At the DFT-HSE06 level, Li5PSe (space group P4/mmm) shows a density of 2.294 g/cm^3, a mean distance to the closest neighbouring atom of 2.556 Å, an a of 4.136 Å, a c-axis length of 6.121 Å and an average distance from the Se site to its 8 nearest neighbors of 2.534 Å. At the DFT-PBEsol level, ZrPb (space group I41/amd) shows a density of 10.71 g/cm^3, a mean distance to the closest neighbouring atom of 3.045 Å, an a of 4.307 Å, a c-axis length of 9.975 Å and an average distance from the Zr site to its 12 nearest neighbors of 3.212 Å.